DFT results

InBiTe2 (R3m) by vdW-DF2 => V/N 41.4 Å³/atom
Ba₂ScRuO₆ (Fm3̄m) by mBEEF (remark: not the ground state) => V/N 13.7 Å³/atom